## rhombohedral PbBr2 (lead dibromide) (R-3m), freestanding sheet, 1 ML
rev-vdW-DF2 results
ionization potential: 7.2 eV

## SnPbSSe, sheet
PBEsol results
ionization potential: 4.2 eV